According to DFT-r2SCAN, Mo1 P2 V1 [P-6m2] has a formation energy of -0.8 eV per atom.
According to DFT-PBEsol, Au2 Ca1 Pd4 Y1 [I4/mmm] has a formation energy of -0.8 eV per atom.